DFT results

Mo₄Ir₃Pt (Cmm2) was studied in DFT (r2SCAN), where its resistivity at 300 K equals 12.5 μΩ cm.

Ga₂NAs (P3m1) ((0001) in-plane biaxial strain of -0.5%) was studied in DFT (PBEsol), where its resistivity at 300 K equals 38.6 μΩ cm.

Measurements on unstrained TaGe2 (CrSi2 type, P6222) find a resistivity of 35 μΩ cm (298 K). TaGe₂ (I4/mmm) (lattice fixed to that of MoGe₂) was studied in DFT (PBEsol), where its resistivity at 300 K equals 8.0 μΩ cm.

Within DFT (PBEsol), Au₅GeSb (P4/mmm) is found to have a resistivity at 300 K of 29.0 μΩ cm.

Ta2W3C5 (Amm2) was studied in DFT (PBEsol), where its resistivity at 300 K equals 27.3 μΩ cm.

Within DFT (PBEsol), NbPt₂Al (P4/mmm) is found to have a resistivity at 300 K of 21.1 μΩ cm.

Within DFT (r2SCAN), ZrHfGe₂Sb₂ (P4mm) (lattice fixed to that of ZrNbGe₂Sb₂) is found to have a resistivity at 300 K of 19.1 μΩ cm.

MgCo2B2 (I4/mmm) was studied in DFT (r2SCAN), where its resistivity at 300 K equals 11.1 μΩ cm.